Computed values

YbPdTl [P31m], Zn substituting for Tl, 1 in 9; HSE (remark: doubtful); density of states within about 0.4 eV of the Fermi energy: 0.401 states/eV per atom
trigonal MgS3Y2 [P-3m1]; LDA (remark: doubtful); density of states within about 0.4 eV of the Fermi energy: 0.256 states/eV per atom